InAl2N3 in Cmc21, #36, (110) face, slab thickness = 4.9 Å by DFT-r2SCAN -> calculated minimum vertical band gap 1.317 eV
zinc-blende CdTe, (110) face, slab thickness = 6.9 Å by DFT-PBEsol -> E_vac − E_CBM 3.8 eV [expt.: CdTe (F-43m): electron affinity 4.28 eV (p-type)]
WMo3S8 in Pmm2 by PW91 (remark: doubtful) -> effective mass of electrons 0.73 m₀
γ-Ge3N4 in Fd-3m, #227 by SCAN -> calculated widest band gap in the vicinity of the Fermi level 2.596 eV, calculated highest occupied to lowest unoccupied eigenvalue gap 2.596 eV
Nb2AsP in Imm2 by RPBE (remark: doubtful) -> DOS near EF (about ±0.2 eV) 0.174 states/eV per atom, mean Fermi velocity ⟨vF⟩ 3.149 10⁵ m/s
hexagonal Na3Bi in P63/mmc, (10-10) surface, 14.0 Å film by LAK -> work function 3.2 eV
AlInGa4P3As3 in P1, #1 by DFT-PBEsol -> bulk elastic modulus 74 GPa
PtNi3Si4 in R3, #146, neutral Pt-on-Si antisite defect (next to 6 Ni, 1 Pt and 6 Si), 32 atoms per supercell by DFT-PBEsol -> DOS near EF (about ±0.4 eV) 0.325 states/eV per atom
CoNiCu in Imm2, #44, (100) face, slab thickness = 4.9 Å by optB88-vdW -> magnetization M 0.8 Bohr magnetons per atom
SrFe2As2 in I4/mmm, #139, (101) face, slab thickness = 3.8 Å by DFT-PBE (remark: doubtful) -> E_vac − E_CBM 4.2 eV
HfSiC2 in P63mc, #186 by DFT-PBEsol (remark: doubtful) -> static relative permittivity 19
ordered ScGa0.5Al0.5S3 in Cm, #8 by PET-MAD-S 1.6 (machine-learned potential) -> volume 20 Å3/atom